* cassiterite (O2Sn), Ga_Sn, charge +1, spin 1, about C2v symmetry, nucleus: Sn with 6 O at 2.02 to 2.19 Å, 2.19 Å from the atom with the most spin, mean of 2 alike: r²SCAN on HSE06 geometries (remark: the isotropic part lacks core polarization) isotropic ¹¹⁹Sn hyperfine coupling constant A_iso 62.0 MHz, anisotropic ¹¹⁹Sn hyperfine coupling constant b (A∥ = a + 2b) 3.01 MHz